DFT results

crystal; case; functional; remark; result
pristine monoclinic HfO2(001); "C atom (bonded to H, 2 C and Hf; one of 5 alike) of intact adsorbed HfCp(NMe2)3, adsorbed at an areal density of 0.95/nm²"; PBEsol ΔSCF on r2SCAN+rVV10 geometries; "its lab check passed, but had no case like this; the surface is metastable, as it has a lower form; partly dissociated, with a bond stretched by over 18%; a bond of the surface opens"; C 1s binding energy (referenced to the vacuum level of the adsorbate-free surface, calibrated to one measured line) 289.70 eV
hydroxyl-terminated alpha-Al2O3(1-102) with 4.1 terminal and 4.1 bridging OH groups per square nanometer; "C atom (bonded to 3 H and C; 3.3 Å above the adsorbate-free surface's top heavy atom) of intact adsorbed acetylacetone (enol), adsorbed at an areal density of 0.82/nm²"; HSE06 ΔSCF on r2SCAN+rVV10 geometries; at best metastable, as a reacted form is lower; C 1s binding energy (referenced to the vacuum level of the adsorbate-free surface, calibrated to one measured line) 291.00 eV
bare In0.5Ga0.5As(110) surface; "C atom (bonded to 3 F and C; one of 2 alike) of intact adsorbed hexafluoroacetylacetone (enol), adsorbed at an areal density of 0.69/nm²"; HSE06 ΔSCF on r2SCAN+rVV10 geometries; "its lab check passed, but had no case like this; the alloy is an ordered stand-in; less sure, as electrons probably drifted into a level that the hole pulls down"; C 1s binding energy (referenced to the vacuum level of the adsorbate-free surface, calibrated to one measured line) 296.92 eV
bare Si(100) slab with p(2×2) dimer buckling; C atom (bonded to N and 3 C) of intact adsorbed Ta(NtBu)(NEt2)3, adsorbed at an areal density of 0.42/nm²; HSE06 ΔSCF on r2SCAN+rVV10 geometries; "its lab check passed, but had no case like this; at best metastable, as a reacted form is lower"; C 1s binding energy (referenced to the vacuum level of the adsorbate-free surface, calibrated to one measured line) 291.34 eV
bare W(110); "C atom (bonded to 2 H, O and C; one of 4 alike) of intact adsorbed Si(OEt)4, coverage 0.88 per nm²"; PBEsol ΔSCF on r2SCAN+rVV10 geometries; "its lab check passed, but had no case like this; partly dissociated, with a bond stretched by over 18%; at best metastable, as a reacted form is lower"; C 1s binding energy (referenced to the Fermi level, calibrated to one measured line) 286.48 eV
adsorbate-free Ir(111); "C atom (bonded to H, 2 C and Ir; one of 5 alike) of intact adsorbed (1,3-cyclohexadiene)(methylcyclopentadienyl)iridium, adsorbed at an areal density of 0.98/nm²"; PBEsol ΔSCF on r2SCAN+rVV10 geometries; "its lab check passed, but had no case like this; partly dissociated, with a bond stretched by over 18%"; C 1s binding energy (referenced to the Fermi level, calibrated to one measured line) 284.04 eV
(101) face of alpha-cristobalite SiO2 carrying 4.9 hydroxyls per square nanometre as single silanols; "C atom (in C5HCuF6O2; bonded to H and 2 C) of the adsorbed product of the step O-H* + Cu(hfac)2 → O-Cu(hfac)* + Hhfac, adsorbed at an areal density of 0.61/nm²"; PBEsol ΔSCF on r2SCAN+rVV10 geometries; "its lab check passed, but had no case like this; the product may have lower forms"; C 1s binding energy (referenced to the vacuum level of the adsorbate-free surface, calibrated to one measured line) 291.06 eV
adsorbate-free Co(0001); C atom (bonded to 3 H and C) of intact adsorbed EtCOOH, adsorbed at an areal density of 1.19/nm²; PBEsol ΔSCF on r2SCAN+rVV10 geometries; "its lab check passed, but had no case like this; the hole is probably overscreened in this small cell"; C 1s binding energy (referenced to the Fermi level, calibrated to one measured line) 285.25 eV
adsorbate-free Ta(110); "C atom (in C2H5; bonded to 3 H and C, and to Ta of the surface) of reacted ZnEt2 (split into C2H5Zn (on Ta) and C2H5 (on Ta)), adsorbed at an areal density of 0.81/nm²"; RPBE ΔSCF on r2SCAN+rVV10 geometries; "its lab check passed, but had no case like this; other products may be lower"; C 1s binding energy (referenced to the Fermi level, calibrated to one measured line) 284.98 eV
β-Si3N4(0001) (6.0 NH2/nm², 6.0 NH/nm²); "C atom (in C2H7NSi; bonded to 3 H and N; one of 2 alike) of the adsorbed product of the step N-SiH(NMe2)2* + H → N-SiH(NMe2)* + HNMe2 (earlier: SiH(NMe2)3 binds at N-H and loses NMe2 as HNMe2), adsorbed at an areal density of 0.67/nm²"; r2SCAN ΔSCF on r2SCAN+rVV10 geometries; "its lab check passed, but had no case like this; the product may have lower forms"; C 1s binding energy (referenced to the vacuum level of the adsorbate-free surface, calibrated to one measured line) 290.07 eV
adsorbate-free Ru(0001); "C atom (in C5O5W; bonded to O and W; one of 3 alike) of the adsorbed product of the step W(CO)6 → W(CO)5* + CO*, adsorbed at an areal density of 0.99/nm²"; PBEsol ΔSCF on r2SCAN+rVV10 geometries; "its lab check passed, but had no case like this; the product may have lower forms"; C 1s binding energy (referenced to the Fermi level, calibrated to one measured line) 285.92 eV
bare Ge(100) slab with p(2×2) dimer buckling; "C atom (bonded to H and 2 C; C-C 1.36 to 1.48 Å) of intact adsorbed Pt(MeCp)Me3, adsorbed at an areal density of 0.78/nm²"; PBEsol ΔSCF on r2SCAN+rVV10 geometries; "its lab check passed, but had no case like this; partly dissociated, with a bond stretched by over 18%; at best metastable, as a reacted form is lower; less sure, as electrons probably drifted into a level that the hole pulls down"; C 1s binding energy (referenced to the vacuum level of the adsorbate-free surface, calibrated to one measured line) 288.87 eV
OH-terminated m-ZrO2(-111) (4.5 bridging OH nm⁻²); "C atom (bonded to O and Co; one of 2 alike) of intact adsorbed CoCp(CO)2, adsorbed at an areal density of 0.75/nm²"; HSE06 ΔSCF on r2SCAN+rVV10 geometries; "its lab check passed, but had no case like this; less sure, as electrons probably drifted into a level that the hole pulls down"; C 1s binding energy (referenced to the vacuum level of the adsorbate-free surface, calibrated to one measured line) 292.82 eV
bare β-Ga2O3 (010) surface; "C atom (in C2H6Ga; bonded to 3 H and Ga; C-Ga 1.97 Å) of reacted GaMe3 (split into C2H6Ga (on O) and CH3 (on Ga)), adsorbed at an areal density of 0.73/nm²"; HSE06 ΔSCF on r2SCAN+rVV10 geometries; "its lab check passed, but had no case like this; the surface is metastable, as it has a lower form; other products may be lower"; C 1s binding energy (referenced to the vacuum level of the adsorbate-free surface, calibrated to one measured line) 289.96 eV
a-Si2N2O with 1.7 NH2/nm², 3.4 OH/nm² and 3.4 NH/nm²; "C atom (bonded to 3 H and Al; one of 2 alike) of intact adsorbed AlMe2Cl, adsorbed at an areal density of 0.85/nm²"; PBEsol ΔSCF on r2SCAN+rVV10 geometries; "its lab check passed, but had no case like this; one small patch, and a learned potential made the glass; the surface is metastable, as it has a lower form"; C 1s binding energy (referenced to the vacuum level of the adsorbate-free surface, calibrated to one measured line) 288.01 eV
hydroxylated rutile SnO2(110), with 4.7 terminal OH and 4.7 bridging OH per nm²; "C atom (in C2H5Ga; bonded to 3 H and C) of the adsorbed product of the step O-H* + O-GaEt2* → (O)2GaEt* + C2H6 (earlier: GaEt3 binds at O-H and loses Et as C2H6), coverage 0.78 per nm²"; PBEsol ΔSCF on r2SCAN+rVV10 geometries; "its lab check passed, but had no case like this; the product may have lower forms"; C 1s binding energy (referenced to the vacuum level of the adsorbate-free surface, calibrated to one measured line) 289.56 eV
(10-10) surface of AlN with one NH2 group bound to each outermost aluminum atom and one hydrogen atom to each outermost nitrogen atom; "C atom (in C3H10AlN2O; bonded to 3 H and C; one of 2 alike) of the adsorbed product of the step N-AlMe(OiPr)* + N2H4 → N-Al(OiPr)(NHNH2)* + CH4 (earlier: AlMe2(OiPr) monomer binds at N-H and loses Me as CH4), adsorbed at an areal density of 1.08/nm²"; PBEsol ΔSCF on r2SCAN+rVV10 geometries; "its lab check passed, but had no case like this; the product may have lower forms"; C 1s binding energy (referenced to the vacuum level of the adsorbate-free surface, calibrated to one measured line) 289.28 eV
bare hexagonal La2O3(0001); "C atom (bonded to O and Mo; one of 4 alike) of intact adsorbed Mo(CO)6, coverage 0.83 per nm²"; HSE06 ΔSCF on r2SCAN+rVV10 geometries; "its lab check passed, but had no case like this; a bond of the surface opens; a little less sure, as it converged slowly"; C 1s binding energy (referenced to the vacuum level of the adsorbate-free surface, calibrated to one measured line) 291.54 eV
adsorbate-free Cu(111); "C atom (bonded to 3 H and C; 6.6 Å above the adsorbate-free surface's top heavy atom) of intact adsorbed Si(OEt)4, adsorbed at an areal density of 0.67/nm²"; RPBE ΔSCF on r2SCAN+rVV10 geometries; "its lab check passed, but had no case like this; a charge-transfer final state, so the main line may lie higher"; C 1s binding energy (referenced to the Fermi level, calibrated to one measured line) 286.37 eV
bare GaN(10-10) surface; "C atom (in CH3; bonded to 3 H, and to Ga of the surface) of reacted AlMe2Cl (split into CH3AlCl (on Ga and N) and CH3 (on Ga)), adsorbed at an areal density of 1.01/nm²"; HSE06 ΔSCF on r2SCAN+rVV10 geometries; "its lab check passed, but had no case like this; other products may be lower"; C 1s binding energy (referenced to the vacuum level of the adsorbate-free surface, calibrated to one measured line) 288.02 eV
adsorbate-free Mo(110); "C atom (bonded to 3 H and N; one of 4 alike) of intact adsorbed Zr(NEtMe)4, adsorbed at an areal density of 0.65/nm²"; PBEsol ΔSCF on r2SCAN+rVV10 geometries; its lab check passed, but had no case like this; C 1s binding energy (referenced to the Fermi level, calibrated to one measured line) 285.47 eV
bare Cu2O(111) surface; C atom (bonded to H and 2 C, and to Cu of the surface) of intact adsorbed hexafluoroacetylacetone (enol), adsorbed at an areal density of 0.81/nm²; PBEsol ΔSCF on r2SCAN+rVV10 geometries; "its lab check passed, but had no case like this; another termination may be more stable; the surface is metastable, as it has a lower form; includes a rearrangement of the slab; at best metastable, as a reacted form is lower"; C 1s binding energy (referenced to the vacuum level of the adsorbate-free surface, calibrated to one measured line) 289.69 eV
fluorinated bixbyite Y2O3(111), with 3.1 bridging F per nm²; "C atom (in C5HF6O2; bonded to 3 F and C; C-F 1.33 to 1.35 Å, C-C 1.54 Å) of reacted hexafluoroacetylacetone (enol) (split into C5HF6O2 (on Y) and H (on O)), coverage 0.52 per nm²"; PBEsol ΔSCF on r2SCAN+rVV10 geometries; "its lab check passed, but had no case like this; other products may be lower; less sure, as electrons probably drifted into a level that the hole pulls down"; C 1s binding energy (referenced to the vacuum level of the adsorbate-free surface, calibrated to one measured line) 297.22 eV
bare GaAs(110) surface; "C atom (bonded to H and 2 C; one of 2 alike) of intact adsorbed MgCp2, adsorbed at an areal density of 0.74/nm²"; HSE06 ΔSCF on r2SCAN+rVV10 geometries; "its lab check passed, but had no case like this; partly dissociated, with a bond stretched by over 18%"; C 1s binding energy (referenced to the vacuum level of the adsorbate-free surface, calibrated to one measured line) 288.85 eV